With DFT (PBEsol), we obtain for Zn6NiMn (space group Fm-3m, no. 225) (remark: not the ground state) a volume of 12.8 Å^3/atom.